Calculated properties

Task: estimate the r2SCAN result for the orthorhombic MgF₂(110) surface (space group Pbcn).
Answer: valence band maximum below the vacuum level 9.0 eV

Task: estimate the r2SCAN+rVV10 result for the rhombohedral Te₃Se₃(011̄2) surface (space group R3̄).
Answer: valence band maximum below the vacuum level 5.3 eV

Q: What does PBEsol give for the orthorhombic Ta₂PbO₆(101) surface (space group Pnma)?
A: The valence band maximum below the vacuum level is 5.6 eV.

Q: What does r2SCAN+rVV10 give for the (100) surface of Bi2OSe2 (space group C2/m)?
A: The valence band maximum below the vacuum level is 5.3 eV.

Q: What does r2SCAN+rVV10 give for the orthorhombic RhPS(010) surface (space group Pca2₁)?
A: The valence band maximum below the vacuum level is 5.7 eV.

Q: What does r2SCAN+rVV10 give for the tetragonal BeHgTe₂(102) surface (space group I4̄2d)?
A: The valence band maximum below the vacuum level is 5.4 eV.

Task: estimate the r2SCAN result for the trigonal SrSiTeO₆(21̄1̄2) surface (space group P312).
Answer: valence band maximum below the vacuum level 6.5 eV

Q: What does r2SCAN+rVV10 give for the trigonal Bi₂BaO₆(0001) surface (space group P3̄1m)?
A: The valence band maximum below the vacuum level is 5.2 eV.

Task: estimate the r2SCAN+rVV10 result for the tetragonal Ga₂Se₅(110) surface (space group I4/m).
Answer: valence band maximum below the vacuum level 5.8 eV

Q: What does r2SCAN+rVV10 give for the triclinic NiTl₂As₄Se₈(011) surface (space group P1̄) (without spin polarization)?
A: The valence band maximum below the vacuum level is 5.2 eV.

Task: estimate the r2SCAN+rVV10 result for the monoclinic Ge₅P₁₂Se₅(001) surface (space group P2₁/m).
Answer: valence band maximum below the vacuum level 5.5 eV

Q: What does r2SCAN give for the cubic CdLu₂O₄(100) surface (space group Fd3̄m)?
A: The valence band maximum below the vacuum level is 4.9 eV.

Q: What does r2SCAN give for the monoclinic AlFePr₂N₄(101̄) surface (space group P2₁/m) (remark: 4f levels left out)?
A: The valence band maximum below the vacuum level is 3.2 eV.

Task: estimate the r2SCAN+rVV10 result for the monoclinic SOF₂(001) surface (space group P2₁/c).
Answer: valence band maximum below the vacuum level 8.3 eV

Q: What does r2SCAN+rVV10 give for the monoclinic Nd₂SrTe₄(111) surface (space group P2/m) (remark: 4f levels left out)?
A: The valence band maximum below the vacuum level is 5.2 eV.

Q: What does r2SCAN give for the cubic ScAgSe₂(100) surface (space group Fd3̄m)?
A: The valence band maximum below the vacuum level is 5.3 eV.